Calculated properties

gaseous NbF5(NHMe2), name: (dimethylamine)pentafluoroniobium by G0W0@ωB97X-D3(BJ)//ωB97X-D3(BJ) (remark: not checked against measurements) => vertical ionization energy from occupied level 13 (counted from the HOMO, degenerate levels as one) 16.8 eV, vertical ionization energy from occupied level 14 (counted from the HOMO, degenerate levels as one) 17.3 eV, vertical ionization energy from occupied level 15 (counted from the HOMO, degenerate levels as one) 17.5 eV, vertical ionization energy from occupied level 16 (counted from the HOMO, degenerate levels as one) 18.3 eV, vertical ionization energy from occupied level 17 (counted from the HOMO, degenerate levels as one) 22.4 eV, vertical ionization energy from occupied level 18 (counted from the HOMO, degenerate levels as one) 24.2 eV
gaseous W(O)Et4, name: tetraethyloxotungsten by G0W0@ωB97X-D3(BJ)//ωB97X-D3(BJ) (remark: not checked against measurements) => vertical ionization energy from occupied level 13 (counted from the HOMO, degenerate levels as one) 13.2 eV, vertical ionization energy from occupied level 14 (counted from the HOMO, degenerate levels as one) 13.3 eV, vertical ionization energy from occupied level 15 (counted from the HOMO, degenerate levels as one) 14.4 eV, vertical ionization energy from occupied level 16 (counted from the HOMO, degenerate levels as one) 14.8 eV, vertical ionization energy from occupied level 17 (counted from the HOMO, degenerate levels as one) 15.3 eV, vertical ionization energy from occupied level 18 (counted from the HOMO, degenerate levels as one) 15.8 eV
gaseous W(CO)4(NMe3), name: tetracarbonyl(trimethylamine)tungsten by G0W0@ωB97X-D3(BJ)//ωB97X-D3(BJ) (remark: not checked against measurements) => vertical ionization energy from occupied level 13 (counted from the HOMO, degenerate levels as one) 15.2 eV, vertical ionization energy from occupied level 14 (counted from the HOMO, degenerate levels as one) 15.4 eV, vertical ionization energy from occupied level 15 (counted from the HOMO, degenerate levels as one) 15.5 eV, vertical ionization energy from occupied level 16 (counted from the HOMO, degenerate levels as one) 17.3 eV, vertical ionization energy from occupied level 17 (counted from the HOMO, degenerate levels as one) 17.4 eV, vertical ionization energy from occupied level 18 (counted from the HOMO, degenerate levels as one) 17.5 eV
gaseous Nb(vinyl)F4, name: tetrafluoro(vinyl)niobium by G0W0@ωB97X-D3(BJ)//ωB97X-D3(BJ) (remark: not checked against measurements) => vertical ionization energy from occupied level 13 (counted from the HOMO, degenerate levels as one) 19.6 eV, vertical ionization energy from occupied level 14 (counted from the HOMO, degenerate levels as one) 24.9 eV, vertical ionization energy from occupied level 15 (counted from the HOMO, degenerate levels as one) 35.7 eV, vertical ionization energy from occupied level 16 (counted from the HOMO, degenerate levels as one) 36.6 eV
gaseous n-C6H14, name: hexane by G0W0@ωB97X-D3(BJ)//ωB97X-D3(BJ) => vertical ionization energy from occupied level 13 (counted from the HOMO, degenerate levels as one) 16.4 eV, vertical ionization energy from occupied level 14 (counted from the HOMO, degenerate levels as one) 19.3 eV, vertical ionization energy from occupied level 15 (counted from the HOMO, degenerate levels as one) 19.5 eV
gaseous MoCl4(OH), name: tetrachloro(hydroxo)molybdenum by G0W0@ωB97X-D3(BJ)//ωB97X-D3(BJ) (remark: not checked against measurements) => vertical ionization energy from occupied level 13 (counted from the HOMO, degenerate levels as one) 15.0 eV, vertical ionization energy from occupied level 14 (counted from the HOMO, degenerate levels as one) 15.1 eV, vertical ionization energy from occupied level 15 (counted from the HOMO, degenerate levels as one) 18.7 eV, vertical ionization energy from occupied level 16 (counted from the HOMO, degenerate levels as one) 24.7 eV, vertical ionization energy from occupied level 17 (counted from the HOMO, degenerate levels as one) 25.5 eV, vertical ionization energy from occupied level 18 (counted from the HOMO, degenerate levels as one) 32.1 eV
gaseous IrH(PF3)2, name: hydridobis(trifluorophosphine)iridium by G0W0@ωB97X-D3(BJ)//ωB97X-D3(BJ) (remark: not checked against measurements) => vertical ionization energy from occupied level 13 (counted from the HOMO, degenerate levels as one) 22.6 eV, vertical ionization energy from occupied level 14 (counted from the HOMO, degenerate levels as one) 38.3 eV, vertical ionization energy from occupied level 15 (counted from the HOMO, degenerate levels as one) 39.8 eV
gaseous Zn(tBu), name: (tert-butyl)zinc by G0W0@ωB97X-D3(BJ)//ωB97X-D3(BJ) (remark: not checked against measurements) => vertical ionization energy from occupied level 13 (counted from the HOMO, degenerate levels as one) 17.9 eV, vertical ionization energy from occupied level 14 (counted from the HOMO, degenerate levels as one) 22.2 eV, vertical ionization energy from occupied level 15 (counted from the HOMO, degenerate levels as one) 25.1 eV